compound	case	functional	remark	result
Ga-Zn-O in the amorphous phase (Ga:Zn at. ratio 2:1)	Ga atom (bonded to 4 O; 3.66 Å from the defect) at interstitial H (charge -1; as H on metal; nearest metals Ga at 1.6 Å, Zn at 1.8 Å, Ga at 2.9 Å, Ga at 3.2 Å and Zn at 3.2 Å)	LAK on r²SCAN geometries	such values missed their lab check; a learned potential made the glass; usually not the lowest form at this charge	C_Q (e²qQ/h) of ⁷¹Ga -15.5 MHz
the gas-phase abstraction Pt(MeCp)(CH3)3 + CF3 → Pt(cyclo[C(CH2)CHCHCHCH])(CH3)3 + CHF3	-	PBE0-D3(BJ)//ωB97X-D3(BJ)	the same calculation in ωB97M-V missed its lab check on transition metals' reaction enthalpies	ΔrH(298 K) -55.2 kJ mol⁻¹